| Compound | Symmetry | System | Method | Remark | Result |
|---|---|---|---|---|---|
| BaPd8P2 | C2/m | (001) surface, 15.0 Å film | r²SCAN | - | electron work function 4.7 eV |
| Cr1 Fe1 Ta2 | #221 | - | TM | - | calculated energy band gap 0.0 eV |
| Mo1 S2 Se2 Ti1 | #6 | Ti_Mo⁰ (next to 5 S and 1 Se), 24 atoms/cell | r²SCAN | doubtful: the average over energy may be far from the value at the Fermi level itself, and can even change the other way | D(E) averaged from about 0.4 eV below to about 0.4 eV above EF 0.345 states/eV per atom |
| ordered TiVGe₀.₅Si₀.₅ | #99 | - | HSE | - | D(E) averaged from about 0.4 eV below to about 0.4 eV above EF 0.411 states/eV per atom |
| Pt4Ag2SeS5 | Cm | - | GGA-PBEsol | - | calculated energy band gap 0.0 eV |
| Pb1 Se2 Sn1 | #2 | V_Pb⁰, 32 atoms/cell | r²SCAN | - | mean outward relaxation of the nearest neighbours around the defect 0.091 Å; largest displacement of a host atom 0.184 Å |
| Cd6 Se3 Te4 Zn1 | #8 | Sb_Te (site 3 of 4), 25% Sb doping | HSE | - | calculated energy separation between the highest filled and lowest empty states 0.000 eV |
| CaScBi2 | R-3m | Sn substituting for Bi, 1 in 14 | r²SCAN+rVV10+SOC | doubtful: it includes the strain energy of another functional's geometry | substitutional energy 1.0 eV |
| Co1 Ir2 Sc3 | #164 | (101̄0) surface, 7.7 Å thick film | HSE | - | D(E) averaged from about 0.2 eV below to about 0.2 eV above EF 0.347 states/eV per atom; spin polarization ratio near the Fermi energy 8.58 %; maximum atom-resolved spin moment 1.734 μ_B |
| Bi1 Co1 La3 | #166 | - | DFT-LDA | - | D(E) averaged from about 0.4 eV below to about 0.4 eV above EF 0.892 states/eV per atom |
| Sc3GeN | P4/mbm | (100) surface, 9.1 Å film | r²SCAN | - | mean nearest-neighbor separation 2.282 Å; film thickness measured between the outermost atomic centers 8.464 Å; closest atom–atom distance 2.040 Å |
| Nb3Co | Pm-3n | Rh substituting for Co, 1 in 8 | r²SCAN | - | substitutional energy -1.2 eV |